{"compound": "YPd12In3", "space_group": "P4/mmm", "method": "r2SCAN meta-GGA", "d_NN(Pd–In) [Å]": 2.81, "NN Pd–Pd separation [Å]": 2.81, "d_NN(Y–Pd) [Å]": 2.85}
{"compound": "MgMnO2", "space_group": "R-3m", "method": "r2SCAN+U", "d_NN(Mg–O) [Å]": 2.12, "d_NN(Mn–O) [Å]": 2.21}
{"compound": "Sc2Ge", "space_group": "P4/nmm", "method": "r2SCAN meta-GGA", "d_NN(Sc–Ge) [Å]": 2.80, "NN Sc–Sc separation [Å]": 2.88}
{"compound": "C4H6CoN14", "space_group": "P-1", "method": "r2SCAN+rVV10", "d_NN(C–H) [Å]": 1.08, "NN N–N separation [Å]": 1.17, "d_NN(C–N) [Å]": 1.32, "d_NN(Co–N) [Å]": 2.08}